DFT results

| Compound | Symmetry | System | Method | Remark | Surface formation energy [J/m^2] |
|---|---|---|---|---|---|
| CoPt$_2$Ni(110) slab | No. 47 | 8.7 Å film | GGA-PBE | - | 1.67 |
| rutile GeO2 | P42/mnm | (001) surface, 7.3 Å film | GGA-PBE | - | 2.09 |
| cooperite (platinum(II) sulfide) | - | (101) surface, 12.1 Å film | GGA-PBEsol | - | 0.90 |
| Pb$_3$S$_2$Se(11-20) slab | No. 164 | 8.4 Å film | BLYP | doubtful: it includes the strain energy of another functional's geometry | 0.08 |
| Cu3Au-type PtNi$_3$(111) slab | - | 4.2 Å film | GGA-PBE | - | 1.76 |
| tetragonal strontium magnesium tungstate(100) slab | - | 11.0 Å film | r²SCAN | - | 1.51 |
| Co$_2$CSe(100) slab | No. 31 | 4.2 Å film | AM05 | doubtful: it includes the strain energy of another functional's geometry | 1.46 |
| W2C | Pbcn | (001) surface, 7.8 Å film | PET-OMat-S (machine-learned potential) | - | 2.98 |
| InAl$_2$P$_2$As(11-20) slab | No. 156 | 8.0 Å film | GGA-PBEsol | - | 0.78 |
| W2CO | P3m1 | (11-20) surface, 7.3 Å film | r²SCAN | doubtful: it includes the strain energy of another functional's geometry | 0.97 |
| TaNb$_3$(110) slab | No. 225 | 11.6 Å film | LDA | doubtful: it includes the strain energy of another functional's geometry | 2.47 |
| CsCl-type cobalt aluminide(110) slab | - | 14.1 Å film | GGA-PBE | - | 2.12 |
| wulfenite (lead molybdate) | - | (001) surface, 12.3 Å film | RPBE | doubtful: it includes the strain energy of another functional's geometry | 0.16 |
| fcc lithium(110) slab | - | 10.7 Å film | r²SCAN | - | 0.53 |
| chalcopyrite magnesium silicon nitride(110) slab | - | 9.8 Å film | MACE-MPA-0+D3(BJ) (machine-learned potential) | - | 2.75 |
| FeCo$_2$Pt(010) slab | No. 12 | 3.9 Å film | LDA | - | 2.79 |